crystal  space group  theory  ω_p [eV]  Fermi-surface rms average of v_F [×10⁵ m/s]  product of resistivity and mean free path [×10⁻¹⁶ Ω m²]  lowest Drude plasma frequency [eV]  largest intraband plasma frequency [eV]  resistivity–mean free path product along the best axis [×10⁻¹⁶ Ω m²]
Cu2AlGeTe4  I-42m, No. 121  r2SCAN+rVV10  2.28  4.16  40.5  1.00  2.71  29.3
Mn4Ni15In  P4/mmm, No. 123  r²SCAN  4.64  4.34  11.9  4.19  4.84  10.5